Simulation summary

rhombohedral In3Se4 (R-3m); r²SCAN+rVV10; degree of elongation of the equilibrium particle shape 1; degree of flatness of the equilibrium particle shape 3.03; area fraction of the dominant facet family in the Wulff shape 61 %; ⟨γ⟩_Wulff 0.28 J/m2; formation energy of a 5 nm nanoparticle -0.586 eV atom⁻¹; Wadell sphericity of the Wulff polyhedron 0.73
tetragonal MnFeGa2 (P4/mmm); r2SCAN; degree of elongation of the equilibrium particle shape 1.09; degree of flatness of the equilibrium particle shape 1; ⟨γ⟩_Wulff 1.31 J/m2; formation energy of a 5 nm nanoparticle -0.036 eV atom⁻¹; Wadell sphericity of the Wulff polyhedron 0.90
tetragonal Y15C19 (P4/mnc); r2SCAN; degree of elongation of the equilibrium particle shape 1.24; degree of flatness of the equilibrium particle shape 1; area fraction of the dominant facet family in the Wulff shape 41 %; ⟨γ⟩_Wulff 1.356 J/m2; formation energy of a 5 nm nanoparticle -0.303 eV atom⁻¹; Wadell sphericity of the Wulff polyhedron 0.94
monoclinic K3B5PO11(OH)2 (P2/c); r2SCAN; degree of elongation of the equilibrium particle shape 1.79; degree of flatness of the equilibrium particle shape 1.33; area fraction of the dominant facet family in the Wulff shape 40 %; ⟨γ⟩_Wulff 0.259 J/m2; formation energy of a 5 nm nanoparticle -2.264 eV atom⁻¹; Wadell sphericity of the Wulff polyhedron 0.80